Simulation summary

- Au3ZnPt4 (Fmm2, no. 42): DFT-LDA (remark: doubtful: it includes the strain energy of another functional's geometry) formation energy referenced to the Pmmn phases of PtZn and PtAu -15.31 meV per atom
- In3Rh2Sc3 (P-62m, no. 189), Zn_In center, 1/9 substitution: HSE06 hybrid DFT (remark: doubtful: it includes the strain energy of another functional's geometry) energy of substitution 0.38 eV
- RbKAlF5 (Pmmm), neutral Rb interstitial, 32-atom cell, from the pure elements: HSE06 hybrid DFT (remark: doubtful: it includes the strain energy of another functional's geometry) formation enthalpy 1.84 eV
- ZnNiIrNb (I-4m2, no. 119), Li_Ni center, 1/8 substitution: HSE03 (remark: doubtful: the average over energy may be far from the value at the Fermi level itself, and can even change the other way) near-Fermi-level density of states (DOS, window half-width ≈ 0.4 eV) 0.305 states/eV per atom
- InAu2 (I4/mmm, no. 139), Pd_Au center, 1/18 substitution: r2SCAN meta-GGA energy of substitution -0.50 eV
- Co3Ti7 (P6_3mc, no. 186), neutral V_Ti center (site 1 of 3), titanium-rich, 40 atoms/cell: HSE06 hybrid DFT (remark: doubtful: it includes the strain energy of another functional's geometry) formation enthalpy 2.16 eV
- NbN(110) surface (I4_1md, no. 109), 7.1 Å thick layer: HSE06 hybrid DFT calculated lowest direct band-gap energy E_dir 0.525 eV
- La3ZnN (R-3c): HSEsol near-Fermi-level density of states (DOS, window half-width ≈ 0.4 eV) 0.426 states/eV per atom
- CuPd9Zr2 (P4/mmm, no. 123), Y_Zr center, 1/4 substitution: vdW-DF2 (remark: doubtful: it includes the strain energy of another functional's geometry) energy of substitution -0.30 eV
- Ga4CaO7 (C2/c, no. 15), Pd_Ga center (site 1 of 2), doped with 12.5% palladium: PBEsol+SOC net μ_spin per cell 0.995 μ_B, maximum site-projected spin moment 0.512 μ_B, largest single-atom μ_orb (magnitude) 0.154 μ_B
- ordered Mg0.2Cd0.8S(100) surface (I-4m2, no. 119), 8.2 Å thick layer: mBEEF EA 4.00 eV
- SnPd2Pt2(100) surface (C2/m, no. 12), 9.4 Å thick layer: HSE06 hybrid DFT (remark: doubtful: it includes the strain energy of another functional's geometry) surface energy γ 1.48 J/m^2
- GeBiTe3 (P-31m, no. 162), Se_Te center, 1/18 substitution: N12 (remark: doubtful: it includes the strain energy of another functional's geometry) energy of substitution -0.25 eV
- GaRh2BaAs(100) surface (I4mm, no. 107), 4.2 Å thick layer: r2SCAN meta-GGA surface energy γ 1.16 J/m^2
- SnSr2O4 (P4_2/ncm, no. 138), Ge_O center (site 1 of 3), 1/16 substitution: DFT (PBEsol) (remark: doubtful) net μ_spin per cell 0.375 μ_B, maximum site-projected spin moment 0.200 μ_B
- Sn5SiGe6 (P1), neutral Sn vacancy (next to 1 Ge and 3 Sn), 24-atom cell, from the pure elements: HSE06 hybrid DFT (remark: doubtful: it includes the strain energy of another functional's geometry) formation enthalpy 1.89 eV